| Formula | Functional | Remark | 0 K thermochemical threshold energy [eV] |
|---|---|---|---|
| the gas-phase dissociative ionization e⁻ + AuMe(C2H4) → AuMe⁺ + C2H4 + 2 e⁻ | ωB97M-V//ωB97X-D3(BJ) | not checked against measurements | 10.43 |
| gas-phase dissociative ionization e⁻ + TiCl4(PMe3) → TiCl4⁺ + PMe3 + 2 e⁻ | B2GP-PLYP-D3(BJ)//ωB97X-D3(BJ) | not checked against measurements | 12.25 |
| gas-phase dissociative electron attachment e⁻ + NiMe → Ni + CH3⁻ | r²SCAN-D4//ωB97X-D3(BJ) | not checked against measurements; the double hybrid and the other functionals disagree; an electronic state is unsure | 2.54 |
| gas-phase ion-pair formation e⁻ + SH(NMe2) → S(NMe2)⁺ + H⁻ + e⁻ | r²SCAN-D4//ωB97X-D3(BJ) | not checked against measurements | 9.91 |